First-principles data

GGA-PBE predicts that a (10-11) film of magnesium metal (roughly 11 Å in thickness, outermost Mg sites occupied by Li) has a density of states within about 0.2 eV of the Fermi level of 0.455 states/eV per atom.
PBE+D3(BJ) gives Br substituting for Te (site 2 of 2) in mitrofanovite Pt3Te4 (R-3m) (1 in 16) a lattice constant a of 3.992 Å, a lattice constant c of 34.97 Å, a mean distance from the doped site to its 3 nearest neighbours of 2.735 Å and a change in volume per atom of -0.083 %.
GGA-PBE gives the tetragonal AsKMg (100) surface (P4/nmm, tetragonal) (film thickness 6.9 Å) a surface energy of 0.5 J/m2.
LDA gives tetragonal Ba2IrO4 (I4/mmm, tetragonal) a formation energy of -2.3 eV/atom.
PET-OMat-S (machine-learned potential) predicts that trigonal Al2As2InSb (P3m1, trigonal) has a shear modulus (Hill average) of 29.13 GPa, a Young's modulus (Hill average) of 73.72 GPa, an elastic constant C11 of 88.94 GPa, an elastic constant C12 of 31.42 GPa, an elastic constant C13 of 30.64 GPa and an elastic constant C33 of 109.5 GPa.
GGA-PBEsol predicts that a hafnium-for-lanthanum substitution (HfLa) in trigonal lanthanum yttriate (P-3m1, trigonal) (substitution level 1/6) has a computed widest gap near the Fermi level of 3.613 eV and a computed gap between filled and empty levels of 0.000 eV.
r2SCAN+D3(BJ) predicts that monoclinic Bi3SbTe6 (Pm, monoclinic) has a computed band gap of 0.6 eV.
CHGNet 0.3.0 (machine-learned potential) gives tetragonal CHf2N (P4/mmm, tetragonal) a bulk modulus of 287 GPa.
HSE predicts that the CuPt-ordered InP0.5As0.5 (11-20) surface (R3m, rhombohedral) (film thickness 6.3 Å) has an ionization potential of 5.4 eV.
GGA-PBE predicts that a titanium-for-manganese substitution (TiMn) (site 1 of 2) in orthorhombic Co3Mn3Sn2 (Amm2, orthorhombic) (dopant: Ti, 8.33%) has a lattice constant a of 4.345 Å, a lattice constant b of 5.596 Å, a lattice constant c of 9.227 Å, a mean distance from the doped site to its 12 nearest neighbours of 2.744 Å and a change in volume per atom of 1.334 %.
r²SCAN predicts that zircon-type thorium orthosilicate has a hole mass (harmonic mean over directions) of 1.278 m_e.
LDA gives monoclinic B4CoFeNi2 (Pm, monoclinic) a lattice constant a of 3.853 Å, a lattice constant b of 2.976 Å and a lattice constant c of 5.230 Å.
r²SCAN predicts that a chlorine-for-sulfur substitution (ClS) in a sheet of tantalum(IV) sulfide (substitution level 1/24) has a work function of 5.3 eV.
r2SCAN+D4 predicts that an iodine-for-tellurium substitution (ITe) (next to 3 Ga) in trigonal ordered In0.5Ga0.5Se0.5Te0.5 (P3m1, trigonal) (substitution level 1/8) (remark: doubtful: it includes the strain energy of another functional's geometry) has a substitution energy of 0.9 eV.
GGA-PBEsol gives CdInAlO4 (R3m) an elastic constant C13 of 127.2 GPa, an elastic constant C33 of 291.0 GPa, an elastic constant C44 of 23.95 GPa, a Poisson's ratio (Hill average) of 0.388, a longitudinal speed of sound in a polycrystal of 5.910 km/s and a transverse speed of sound in a polycrystal of 2.526 km/s.
TPSS gives Se substituting for Sb in Al4As3Sb (Pmm2) (1 in 4) (remark: doubtful: it includes the strain energy of another functional's geometry) a substitution energy of -0.3 eV.
r²SCAN predicts that Sc2BC2 (I4/mmm) has a density of states within about 0.4 eV of the Fermi level of 0.343 states/eV per atom.
GGA-PBEsol predicts that a hafnium-for-niobium substitution (HfNb) in tetragonal MoNb2W2 (I4/mmm, tetragonal) (dopant: Hf, 25%) has a density of states within about 0.4 eV of the Fermi level of 0.626 states/eV per atom.
SCAN predicts that hexagonal Hf3O2Sn3 (P-62m, hexagonal) has a density of states within about 0.4 eV of the Fermi level of 0.532 states/eV per atom.
RPBE predicts that the orthorhombic Mo2Nb (100) surface (Fmmm, orthorhombic) (film thickness 6.3 Å) has a work function of 3.0 eV.
r²SCAN predicts that the tetragonal BiLi (110) surface (P4/mmm, tetragonal) (film thickness 7.1 Å) has a density of states within about 0.2 eV of the Fermi level of 0.508 states/eV per atom.
GGA-PBE gives a neutral vacant indium site (VIn) (site 4 of 4) in monoclinic ordered In0.8Ga0.2P (Cm, monoclinic) (30 atoms per supercell, pure elements as reference) (remark: doubtful) a formation energy of 4.0 eV.
Experiment gives SnS2 (P-3m1) a smallest direct gap of 2.88 eV (CdI2 type, single crystal, forbidden direct transitions, optical absorption). revPBE+D3(BJ) predicts that 2H-tin(IV) sulfide (P-3m1, trigonal) has a computed smallest direct gap of 1.812 eV.
PW91 gives the hexagonal PdSiTi4 (11-20) surface (P-6m2, hexagonal) (film thickness 6.7 Å) a surface energy of 2.0 J/m2.